First-principles data

crystal	space group	case	method	remark	lowest thermodynamically stable charge state [e]
zinc-blende GeSi	-	Ta_Ge defect	DD-RSH-CAM	-	-1
disilicon dinitride oxide	Cmc2_1, orthorhombic	Pt_i defect	r2SCAN with HSE06 band edges	a lower state may be missing; a charge may not be stable; a further charge may be stable; the carriers may be the host's own	-4
MgAl2O4 spinel	Fd-3m	interstitial B	r2SCAN with HSE06 band edges	a lower state may be missing; a charge may not be stable; a further charge may be stable	-2
GeSi3	P-4m2, tetragonal	Pt_Ge defect, alloy with an ordered atomic arrangement	DD-RSH-CAM	a charge may not be stable; this method missed its lab check	-1
rutile titanium dioxide	P4_2/mnm, tetragonal	Pt_Ti defect	DFT-HSE06	a charge may not be stable	-2
2H-molybdenum diselenide	P6_3/mmc, hexagonal	Ta_i defect	DD-RSH-CAM	a lower state may be missing; a further charge may be stable; this method missed its lab check	-1
zirconium silicate	I4_1/amd, tetragonal	In_Zr defect	DD-RSH-CAM	a lower state may be missing; a further charge may be stable; this method missed its lab check	-1
c-silicon	-	Na_Si defect	DD-RSH-CAM	a charge may not be stable	-2
α-germanium	-	Fe_Ge defect	r2SCAN with HSE06 band edges	a further charge may be stable; a charge may not be stable; this method missed its lab check	-2
ferroelectric LiTaO3	R3c	Ga on Ta's site	DD-RSH-CAM	a further charge may be stable	-2
YAG (Y3Al5O12)	Ia-3d	interstitial Cl	DFT-HSE06	a lower state may be missing; a further charge may be stable; the guest may have taken a host atom's site; this method missed its lab check	-1
hexagonal lanthanum oxide	P-3m1, trigonal	H_O defect, at the 1a Wyckoff position with 6 La + 6 O neighbours, average distance 2.94 Å	r2SCAN with HSE06 band edges	a further charge may be stable; this method missed its lab check	0.00